1. cotunnite hafnium(IV) oxide, Cd_Hf, 1 in every 8 substituted: DFT (r2SCAN) net spin moment of the cell 2 μB, largest spin moment on one atom 0.414 μB
2. InRhF₆ (C2/m), 2D form, 2-layer stack: r2SCAN+D3(BJ) cleavage energy 0.30 J/m²
3. Pt₂Cu (P3m1), neutral V_Cu (next to 5 Cu and 7 Pt), 36-atom supercell, Pt-rich conditions: DFT (PBEsol) formation energy 1.03 eV
4. Tl₃Cu₃Ta₂S₈ (P1), As_S (site 1 of 4), 1 in every 16 substituted: r2SCAN+rVV10 substitution energy 2.21 eV